First-principles data

With HSE, we obtain for a neutral zinc vacancy (VZn) (site 2 of 3) in Ir$_{6}$Zn$_{5}$Ge (space group #65) (36-atom cell) a density of states N(E) averaged over approximately E$_{F}$ ± 0.4 eV of 0.329 states/eV per atom. Calculations on RuCo$_{2}$CuAl$_{4}$ (space group #166) with optPBE-vdW yield a density of states N(E) averaged over approximately E$_{F}$ ± 0.4 eV of 0.571 states/eV per atom. With r²SCAN, we obtain for a Co$_{2}$Pt(100) slab (space group #62) (10.3 Å film) an average nearest-neighbor distance of 2.466 Å, a slab thickness d between the centres of the outermost atoms of 9.115 Å and a shortest interatomic contact of 2.385 Å. Calculations on SnSi$_{5}$C$_{4}$Ge$_{2}$ (space group #25) with rMS-RPBEl yield a density of states N(E) averaged over approximately E$_{F}$ ± 0.4 eV of 0.113 states/eV per atom. Calculations on Cd substituting for Zn (4-fold site) in Zn2TiO4 (space group P4322) (1 in 8) with r²SCAN yield a unit cell dimension a of 6.052 Å, a lattice parameter c of 8.461 Å, a mean distance between the dopant and its 4 nearest neighbours of 2.128 Å and a relative change in volume per atom of 2.739 %. Calculations on monoclinic Al2TeSeS3 (space group No. 8) with PBE0 yield a calculated band gap of 2.39 eV. Calculations on SnSi$_{5}$ (space group #36) with DFT-LDA yield a density of states N(E) averaged over approximately E$_{F}$ ± 0.4 eV of 0.075 states/eV per atom. With r²SCAN+SOC, we obtain for the (100) surface of TiAgAl2 (space group I-4m2) (9.7 Å film) a density of states N(E) averaged over approximately E$_{F}$ ± 0.2 eV of 0.895 states/eV per atom.